Calculated properties

According to HSE06, C_Si near the SiO2/Si3N4 interface (1.8 Å from interface 2 in a-SiO2, coordinated by 1 N and 3 O) (remark: one site in one model; includes a wider rearrangement of the stack; its depth differs with its charge; this method missed its lab check) has a (0/-2) charge transition level above the VBM of amorphous Si3N4 of 4.21 eV, a separation between the amorphous Si3N4 conduction-band edge and the 0/-2 trap level, EC − Et of 0.23 eV, a (0/-2) charge transition level above the VBM of amorphous SiO2 of 6.55 eV and a separation between the amorphous SiO2 conduction-band edge and the 0/-2 trap level, EC − Et of 0.92 eV.

At the r2SCAN+rVV10 level, the band of the symmetric N-C stretch of CH3 bonded to N (one mode per cell) at the reacting site after the step SiMe3(NMe2) → SiMe3* + NMe2* on bare Rh(111) surface (1.0 nm² supercell) (remark: the product may have lower forms) shows an avg. bond length (stretching bonds) of 1.466 angstrom and a Cartesian spring constant between the bonded atoms along the internuclear axis of 17.8 eV/Å².

According to PBEsol ΔSCF on r2SCAN+rVV10 geometries, a Hf atom (in C6H16HfN2; bonded to 2 N, and to 3 O of the surface) of the adsorbed product of the step O-H* + O-Hf(NEtMe)3* → (O)2Hf(NEtMe)2* + HNEtMe (earlier: Hf(NEtMe)4 binds at O-H and loses NEtMe as HNEtMe) on InGaZnO4 (amorphous, 6.9 surface OH per nm²) (coverage 0.86 × 10¹⁴ cm⁻²) (remark: its lab check passed, but had no case like this; one small patch, and a learned potential made the glass; the surface is metastable, as it has a lower form; its calibration, in a metal, may not carry over; the product may have lower forms; less sure for a transition metal in a compound) has a BE(Hf 4f7/2) relative to E_vac of the surface prior to adsorption (single-line experimental calibration) of 20.31 eV.

At the r2SCAN+rVV10 level, Sn_3 supported on single-layer h-BN (energetically preferred flat adsorption geometry) shows a minimum Sn–Sn distance within the cluster of 2.83 angstrom, a shortest bond length to surface N of 3.61 angstrom, a Q_Bader of the cluster of 0.07 e, a Σm_Hirshfeld over the cluster atoms (spin only) of 1.8 μB and an E_adh, frozen free-cluster reference (positive = bound) of 0.47 eV.

According to r2SCAN on HSE06 geometries, osmium incorporated on the silicon sublattice in low quartz (silica) (charge +2, spin 1, about C2 symmetry, nucleus: Os with 4 O at 1.77 to 1.78 Å, part of the defect and with the most spin) (remark: the ground state is unsure) has a spin-up minus spin-down electron count in the atom's Voronoi cell of 1.068 electrons.

According to r2SCAN molecular dynamics, a primary knock-on arsenic atom in AlAs (aluminum arsenide) [#216] (T = 0 K, N = 144 atoms, CN = 4 (Al), PKA direction [0.75 0.4 1], 54° off the PKA→Al bond vector, impact parameter b = 1.4 Å to As 3.8 Å ahead) (remark: not checked against measurements) has an excess energy of the relaxed damaged cell over the undamaged cell following a recoil of 17.2 eV of 7.93 eV.

At the DD-r2SCAN level, a pair made of the iron interstitial and a substitutional gallium atom in silicon-I (minimum-energy configuration at every charge state) shows an E(+/0) - E_VBM of 0.18 eV, a shift per unit pressure of the (+1/0) defect level measured from the valence band edge, ET − EV of -11 meV/GPa and a pressure coefficient of the depth of the (+1/0) charge transition level below the conduction band edge of -6 meV/GPa.

According to dielectric-dependent range-separated hybrid r2SCAN, Pd adatom on freestanding monolayer 1T-ZrSe2 (remark: depends on the cell's size; the defect holds the carrier little better than the perfect sheet does; one charge is never the lowest in HSE06 (negative U); such values missed their lab check) has an E(+/0) - E_VBM of -0.13 eV, an E_CBM - E(+/0) of 1.95 eV and a (+1/0) charge transition level relative to the vacuum level of -6.63 eV.

According to r2SCAN ΔSCF, an O atom (bonded to 3 Hf at 2.02 to 2.13 Å; 2.7 Å from the defect's centre; 4.5 Å into the monoclinic HfO2(010) from the electrode's outer plane) at interstitial C (2.1 Å into the monoclinic HfO2(010) from the electrode's outer plane) in a stack of monoclinic HfO2(010) between TiN(001) electrodes (remark: atoms' shifts narrowly missed their lab check; one small model of the interface; the stack has a lower, rebuilt form; includes a wider rearrangement of the stack; atoms move off their sites; the shift's zero is unsure by a few tenths of an eV) has an O 1s binding energy minus its mean over atoms 3 to 5.5 Å from the metal in monoclinic HfO2(010) without the defect of -0.75 eV.

At the r2SCAN+rVV10//rev-vdW-DF2 level, SiH3N(CH3)2 adsorbed on Si-terminated tetragonal MoSi2(112) precovered with 4.0 PF3 per nm² (1.24 nm² surface supercell) (remark: the same calculation in rev-vdW-DF2 missed its lab check on clean surfaces; the surface itself rearranges; the layer rearranges into a lower form than its reference; an adsorbed state may be short-lived; the layer has a lower arrangement that the search missed; the search may have missed a lower arrangement of the layer; it binds differently on the clean surface) shows an adsorption energy relative to that on the clean surface (positive = destabilized) of 0.85 eV.

At the RPBE//rev-vdW-DF2 level, SiH2I2 on CoSi2(111), Si-terminated, precovered with iPr-dad (0.7 nm⁻²) (1.49 nm² cell, iPr-dad: 1,4-diisopropyl-1,4-diazabutadiene) (remark: the same calculation in rev-vdW-DF2 missed its lab check on clean surfaces; the clean surface's cell may differ in width) shows an adsorption energy relative to that on the clean surface (positive = destabilized) of 0.03 eV.

At the CCSD(T)//ωB97X-D3(BJ) level, the protolytic elimination of C2H6 from Al(C2H5)3 + CH3SH to form Al(C2H5)2(CH3S) in the gas phase shows a ΔHr(T = 298 K) of -124.3 kJ mol⁻¹.

According to r2SCAN+rVV10, the reaction Si-O + HBr → Si-Br + H-O of one molecule with one Si-O bond in low-k organosilicate glass (SiCOH) with a 1:3 CH3:Si ratio (Si30C10O55H30 supercell) (for one 1.65 Å Si–O bond selected for low transition-state energy, attacked Si coordinated by 3 O and 1 C, leaving O by 2 Si, Si–O–Si angle 122°) (remark: this method missed its lab check on reaction energies; the glass is a bond-switching model) has an energy of the product minus that of the free molecule plus the empty glass of 0.23 eV.

At the r2SCAN+rVV10 level, one H2O molecule in glassy In2O3 (most favorable site in one cell, center to nearest glass atom 1 Å before insertion, shortest contact after insertion 1.32 Å for H–O) (remark: not checked against measurements; a learned potential made the glass; bonds of the glass change; for the intact gas, which may also react with the glass) shows a solution energy E_sol (gas-phase reference, negative = bound) of -0.10 eV and a zero-point energy (ZPE) contribution to the energy of solution of 0.09 eV.

At the r2SCAN on r2SCAN+rVV10 geometries level, 2H-MoSe2:C (P63/mmc, [C] = 6.7×10²⁰ cm⁻³, 2.08% of Se sites) (layered bulk crystal, periodic neutral dopants, pristine r2SCAN+rVV10 cell, no SOC) (remark: not checked against measurements) shows a valence band edge shift due to doping (lowest split component) of -0.141 eV, a spectral weight of the lowest sublevel of the split valence band edge of 79 %, a doping shift ΔEv of the second-lowest-energy component of the split VB edge of 0.589 eV and a spectral weight in the next-to-lowest level arising from valence band edge splitting of 15 %.

At the DD-PBE0 on r2SCAN geometries level, interstitial La in amorphous MgSiO3 (lowest-energy site per supercell, averaged over supercells) (remark: not checked against measurements; a learned potential made the glass; charge or spin leaves the guest in some cells; an electronic state is unsure) shows an E(+/0) - E_VBM of 7.07 eV.